{"formula": "wurtzite ZnSe", "sg": "P63mc", "case": "+3% biaxial strain in the (0001) plane", "xc": "PBEsol", "lowest optical phonon at the zone centre (negative if imaginary) [cm⁻¹]": 46.14}